When Sn₃Au₆Gd₃Si₂ (Pmmn) is calculated with PBE+U, the mean atomic volume is 21.4 Å3/atom.
We ran PBEsol on MoTiN₂ (P-6m2) and found that its mean atomic volume is 9.7 Å3/atom.
When AlPtMo₃Nb₃ (R3) (uniaxial strain ε = -1% along [0001]) is calculated with PBE, the mean atomic volume is 16.4 Å3/atom.
When HfSSe (P-3m1) is calculated with PBE+D3(BJ), the mean atomic volume is 22.9 Å3/atom.
We ran MACE-MPA-0 (machine-learned potential) on In2GaAl3N6 (Cm) (-1.6% uniaxial strain along [010]) and found that its mean atomic volume is 12.3 Å3/atom.
When TiHfSr₂O₆ (P4/mmm) (3 GPa) is calculated with PBEsol, the mean atomic volume is 12.6 Å3/atom.
We ran PET-OMAD-S (machine-learned potential) on Zn₃SiO₅ (P4/nmm) (+1% isotropic strain within the (001) plane) and found that its mean atomic volume is 10.6 Å3/atom.
We ran LDA on Zr₂SrBaO₆ (P4/mmm) (-4.5% isotropic strain within the (001) plane) and found that its mean atomic volume is 13.0 Å3/atom.